Calculated properties

Compound  Space group  Functional  Enthalpy of formation [eV atom⁻¹]
orthorhombic sodium gadolinium titanium oxide (NaGdTiO4)  Pbcm  DFT (r2SCAN)  -3.22
triclinic potassium chromium tin bromide (KCrSn2Br8)  P-1  r²SCAN+U+rVV10  -1.05
tetragonal barium manganese bromide (BaMnBr4)  I41/amd  r²SCAN+U+rVV10  -1.82
tetragonal Rb3SF  P4/mbm  r²SCAN+rVV10  -1.89
orthorhombic Sc4NTe3  Cmmm  DFT (r2SCAN)  -1.31
monoclinic calcium silver silicide (Ca2AgSi2)  C2/m  DFT (r2SCAN)  -0.50
Hf2VAuC  P4/mmm  DFT (r2SCAN)  -0.63
hexagonal manganese indium gallium carbide (Mn4InGaC2)  P-6m2  DFT (r2SCAN)  -0.11